DFT results

At the r2SCAN with a full core hole level, an O atom (neighbours Ga at 1.80 Å (which has 4 O), In at 2.13 Å (5 O), In at 2.20 Å (5 O); 2.74 Å from the defect) at an O vacancy (charge 0; the missing O was bonded to 2 In and 2 Ga; nearest metals Ga at 1.8 Å, In at 1.9 Å, Ga at 2.4 Å, In at 2.6 Å and Ga at 3.4 Å) in low-density amorphous InGaZnO4 (5.53 g/cm³) (spectral broadening 1 eV, measured ZnO peak used as the energy calibration standard) (remark: such values missed their lab check; a learned potential made the glass) shows an onset energy of the oxygen K-edge NEXAFS spectrum at the 0.25 Mb level of 531.99 eV, a center of mass of the O K-edge XAS spectrum between 528 and 548 eV of 538.26 eV, an energy position of peak 1 of 3 in the O K-edge X-ray absorption near-edge structure of 533.1 eV, a hν at the 2nd of 3 O K-edge absorption maxima of 535.8 eV and an O K-edge absorption peak energy (3rd of 3 peaks) of 543.8 eV.